First-principles data

In3AlN3P (space group P3m1)
functional: HSE
lowest optical phonon frequency at Γ (imaginary shown as negative): 60.35 1/cm

δ′-NbN (space group P63/mmc), -0.8% uniaxial strain along [0001]
functional: GGA-PBEsol
intrinsic resistivity at 300 K: 13.9 micro-ohm cm
experimental value: unstrained NbN (phase not stated): resistivity = 78 μΩ cm

ordered Hf0.5Ti0.5Ir (space group Imma)
functional: PET-OMat-S (machine-learned potential)
G_VRH: 53.16 GPa
isotropic Young's modulus in the Voigt–Reuss–Hill (VRH) scheme: 146.2 GPa
largest normal-mode wavenumber at the simulation cell's Brillouin-zone center: 243.1 1/cm
excess enthalpy over a mechanical mixture of Cmmm TiIr and Cmmm HfIr: 18.38 meV atom⁻¹
Poisson's ratio (Voigt–Reuss–Hill average): 0.375
v_L (polycrystal): 4.142 km s⁻¹

MgLaZn2Cd (space group I-4m2)
functional: GGA-PBEsol
lowest optical phonon frequency at Γ (imaginary shown as negative): 87.67 1/cm

Zr2NiGe (space group P21/m)
functional: HSE
mean atomic volume: 17.8 Å^3/atom

LaPt5Al2 (space group I4/mmm)
functional: GGA-PBEsol
bulk modulus K: 176 GPa

ordered In0.5Ga0.5S0.5Te0.5 (space group P-3m1)
functional: BEEF-vdW
single-crystal elastic constant C44: 4.52 GPa
Poisson's ratio (Voigt–Reuss–Hill average): 0.255

SnGe4Si (space group P3m1)
functional: MS2
formation energy from the elements: 0.07 eV/atom